{"formula": "amorphous oxide of In and Zn in the atomic ratio 2:1", "case": "O atom (bonded to 3 In; to 3 In and 1 Zn without the defect; 2.81 Å from the defect) at interstitial H (charge -1; as a hydroxyl; nearest metals Zn at 2.5 Å, Zn at 2.6 Å, Zn at 2.6 Å, In at 2.7 Å and In at 2.8 Å)", "xc": "LAK on r2SCAN geometries", "remark": "such values missed their lab check; a learned potential made the glass; it may ionize in a larger cell; metals trap two of the electrons, and in HSE06 such forms are almost never as stable as charge +1", "electric quadrupole coupling constant C_Q of the O-17 nucleus [MHz]": 1.82}
{"formula": "a-InGaZnO (In:Ga:Zn = 2:3:1)", "case": "O atom (bonded to 2 In and 1 Ga; 2.18 Å from the defect) at interstitial H (charge +1; as a hydroxyl; nearest metals Ga at 2.4 Å, Ga at 2.5 Å, Ga at 2.9 Å, Ga at 2.9 Å and In at 3.4 Å)", "xc": "HSE06 on r2SCAN geometries", "remark": "such values missed their lab check; a learned potential made the glass", "electric quadrupole coupling constant C_Q of the O-17 nucleus [MHz]": 3.67}